DFT results

compound, case, method, remark, vapor mole fraction yi at P_sat = 1 Torr
gaseous GaC6H16N in the saturated vapor over solid Ga2(NiPr2)2H4, "molecular crystal, sp. gr. C2/c, Z(primitive) = 2, assumed isotypic with the Al analogue", r2SCAN-D4//rev-vdW-DF2, "the same calculation in rev-vdW-DF2 missed its lab check on differences between like compounds; melting and decomposition are ignored; this method overstates metal-organics' vapor pressures, on average over tenfold; a very soft mode may overstate the entropy and pressure", 0.0060